With PBEsol at r2SCAN's lattice, we obtain for the (C_Si–N_i) defect complex in silicon (charge +1, Cs symmetry, local vibrational mode: the 3rd highest of 5, mainly a stretch of Si-C) a harmonic mode frequency ω (64-site supercell, Brillouin zone sampled at one point) of 695 cm-1.
With ωB97X-D3(BJ), we obtain for gaseous NBr3⁺ (doublet, cation of: nitrogen tribromide) a harmonic vibrational wavenumber (mode 1 of 6, in increasing order) of 168 cm-1, a harmonic vibrational wavenumber (mode 2 of 6, in increasing order) of 169 cm-1, a harmonic vibrational wavenumber (mode 3 of 6, in increasing order) of 181 cm-1, a harmonic vibrational wavenumber (mode 4 of 6, in increasing order) of 315 cm-1, a harmonic vibrational wavenumber (mode 5 of 6, in increasing order) of 807 cm-1 and a harmonic vibrational wavenumber (mode 6 of 6, in increasing order) of 807 cm-1.
With DFT (PBEsol), we obtain for the band of the symmetric C-H stretch of CH3 bonded to N (4 modes per cell) at the reacting site after the step O-H* + HfCp(NMe2)3 → O-Hf(C5H5)(NMe2)2* + HNMe2 on α-cristobalite SiO2(101) with 4.9 single silanols per nm² (1.6 nm² cell) (remark: such values missed their lab check in r2SCAN+rVV10; the product may have lower forms) an intensity-weighted mean harmonic frequency of 2887 cm-1.
With rev-vdW-DF2, we obtain for the band of the Ge-H stretch of GeH bonded to three Ge (3 modes per cell) at the reacting site after the step H2S(g) → SH* + H* (at two bonded surface atoms (bare Ge and bare Ge)) on otherwise H-covered Ge(110) (1.4 nm² cell) (remark: the product may have lower forms) an intensity-weighted mean harmonic frequency of 1966 cm-1.